With HSE12s, we obtain for the (010) surface of PbCd2SeTe2 [Cm] (11.3 Å film) an E_vac − E_VBM of 5.3 eV.

Calculations on TlCdBr3(001) [Pnma] (15.2-Å-thick slab) with WC yield a calculated electronic band gap of 2.8 eV.